CrNiSe$_2$ (P$\bar{3}$m1, no. 164), under uniaxial strain of -0.8% in the [1$\bar{1}$00] direction
functional: PBEsol
mean transverse strain ε$_{trans}$: 0.267 %

ordered CuCoAs$_{0.5}$Sb$_{0.5}$ (P4mm, no. 99), under uniaxial strain of -0.75% in the [110] direction
functional: PBE
mean transverse strain ε$_{trans}$: 0.210 %

NiAs-type MnSe (P6$_3$/mmc, no. 194), under uniaxial strain of -1% in the [1$\bar{1}$00] direction
functional: PBE
mean transverse strain ε$_{trans}$: 0.248 %

TaMo3S8 (P-6m2), +3% uniaxial strain along [0001]
functional: r2SCAN+D3(BJ)
mean transverse strain ε$_{trans}$: -0.076 %